Computed values

Formula	System	Functional	Remark	log10 of the equilibrium site occupancy (fraction of sites) by the intact molecule at 250 °C, neglecting reactions
methylated a-SiO2 (SiOCH model, 2.8 Si-CH3/nm², 1.4 OH/nm²) after the reaction O-H* + WCl5 → O-WCl4* + HCl	H2 adsorbed, 1.45 nm² cell, gas at 10 Pa	transition-state theory on rev-vdW-DF2//r2SCAN+rVV10	not checked against measurements; one patch of a glass that a learned potential made; the reference surface relaxed to a lower form; the slab may have a lower form	-6.9
hydroxylated hexagonal La2O3(0001), with 10.0 OH per nm²	RuO4 adsorbed, 1.20 nm² cell, gas at 10 Pa	transition-state theory on optB88-vdW//r2SCAN+rVV10	not checked against measurements; an electron probably moves on adsorption; its electronic state is in doubt; the slab has a lower form; the surface has many forms, and lower ones may exist	-3.6
TiN(111), with a full layer of NH in the places of the next N	bis(cyclopentadienyl)ruthenium adsorbed, 0.93 nm² cell, gas at 10 Pa	transition-state theory on rev-vdW-DF2//r2SCAN+rVV10	not checked against measurements	-8.3
Cu (111), bare	tris(dimethylamino)silane adsorbed on a full inhibitor layer of aniline (bound by aniline → C6H6N* + ½ H2; 5.4 per nm²), 1.48 nm² cell, gas at 10 Pa	transition-state theory on r2SCAN+rVV10	not checked against measurements; with estimated vibrations	-10.9